Compound & System & Functional & Remark & Energy difference ΔE with respect to F at the surface adsorption site [eV] \\
\hline
F absorbed interstitially below the stepped Mo(321) surface & 6 F* per cell, areal density 10.8 nm⁻², weakest-binding one moved to its minimum-energy site in the first 2.15 Å under the surface, other F* staying adsorbed & RPBE on rescaled rev-vdW-DF2 geometries & the same calculation in rev-vdW-DF2 missed its lab check on pure metals & 4.78 \\
F at a subsurface interstitial site of the Si/Ti-terminated TiSi(210) surface & axes b < c < a, the most weakly bound atom of an adsorbed layer of 10.3 F atoms/nm² (10 per cell), with the others left on the surface, most stable site up to 2.15 Å deep & r²SCAN+rVV10 on rescaled rev-vdW-DF2 geometries & the same calculation in rev-vdW-DF2 missed its lab check on pure metals; metastable, as a structure with a displaced host atom lies over 1 eV lower; reference state: metastable, as a structure with a displaced host atom lies lower & 2.42 \\
subsurface interstitial F under the Si-terminated C49-TiSi2(021) surface & axes a < c < b, the most weakly bound atom of an adsorbed layer of 9.8 F atoms/nm² (8 per cell), with the others left on the surface, most stable site 2.37 to 4.73 Å deep & BEEF-vdW on rescaled rev-vdW-DF2 geometries & the same calculation in rev-vdW-DF2 missed its lab check on pure metals; the real surface would probably be partly covered by its own adatoms & 3.54 \\